According to LC-ωPBE-D3(BJ)/SMD//B3LYP-D4, the aqueous cleavage of the Si-Si bond of SiH2-Si on an edge of a ten-atom cage cut from silicon and capped with H, as on a (100) face (a cluster model of silicon) by acid hydrolysis with H3O⁺ (adduct-free direct pathway, 1 M etchant, 3 added explicit waters) (remark: this method missed its lab check; probably too high, as the hydronium must stay beside the bond) has a Gibbs energy of activation at 25 °C taken as the largest increase from the reactants or any preceding minimum of 181.8 kJ/mol and a log10 k (Eyring, per bond, k in s⁻¹, 25 °C, 1 M etchant) of -19.1.
According to rev-vdW-DF2, the band of the bend of OH bonded to two Al (the highest in wavenumber of 3 such; one mode per cell) at the reacting site after the step O-H* + SiPh(OMe)3 → O-SiPh(OMe)2* + MeOH on hydroxylated α-Al2O3(0001) surface with 15.3 bridging OH groups per nm² (supercell cross-section 1.4 nm²) (remark: not checked against measurements; the product may have lower forms) has an out-of-plane IR intensity per cell of 1.3 km/mol.
At the HSE06 on r²SCAN geometries level, an O atom (bonded to 1 In and 2 Ga at 1.86 to 2.10 Å) in amorphous indium-gallium oxide (1:2 In:Ga) (quenched, defect-free, sample ID 7) (remark: such values missed their lab check; a learned potential made the glass) shows a ¹⁷O C_Q of 4.71 MHz.
According to r²SCAN+rVV10, the reaction SiH2Cl2(g) → SiH2Cl* + Cl* (dissociative adsorption; SiH2Cl goes to the N atom and Cl to the Al atom) at two bonded surface atoms (bare Al and bare N) on clean AlN(11-20) surface (slab area 1.07 nm² per cell) has a new Si-N bond length in the product of 1.70 Å and a new Cl-Al bond length in the product of 2.15 Å.
According to r²SCAN+rVV10, a surface Au atom (bonded to 9 Au, and to C of the adsorbate; 0.2 Å above the adsorbate-free surface's top heavy atom) beside the adsorbed product of the step AlMe3 → AlMe2* + Me* on bare Au(111) (coverage 0.86 per nm²) (remark: the real surface's full reconstruction is left out; the product may have lower forms) has an Au-Au bond length (min) of 2.92 Å, an Au-Au bond length (max) of 3.02 Å and a surface–adsorbate Au–C bond length of 2.11 Å.
At the TASK level, V_O with added H near the a-Hf0.5Zr0.5O2/a-SiO2 interface (in the amorphous Hf0.5Zr0.5O2, 0.3 Å away from interface 1) (remark: one site in one model; a metastable level in HSE06; the passivant doesn't stay bonded at the defect; includes a wider rearrangement of the stack; the same calculation in HSE06 missed its lab check) shows a Fermi level above the amorphous Hf0.5Zr0.5O2 VBM at which charge states +3 and +2 have equal formation energy of 4.60 eV.
At the HSE06 level, the complex formed by a nitrogen interstitial defect and a zirconium dopant on a hafnium site in monoclinic hafnium dioxide (charge +2, spin 1/2, about C1 symmetry, nucleus: Hf with 7 O at 2.02 to 2.24 Å and 1 N at 2.59 Å, 2.59 Å from the atom with the most spin) (remark: the isotropic part lacks core polarization) shows a principal component of A(¹⁷⁷Hf) with the smallest absolute value of 10.1 MHz, a ¹⁷⁷Hf HFC principal value A_ii (second largest in magnitude) of 10.8 MHz and a hafnium-177 hyperfine interaction tensor eigenvalue farthest from zero of 13.0 MHz.
According to TASK, a near-interface interstitial H atom in the pseudomorphic In0.5Ga0.5As-on-InP(001) stack (1.1 Å into InP from interface 1, bonded to 1 P in charge state +1 and to 2 In in charge state -1) (remark: one site in one model; one charge is only metastable; its depth differs with its charge; the same calculation in HSE06 missed its lab check) has a +1/0 CTL relative to the In0.5Ga0.5As VBM of 1.05 eV.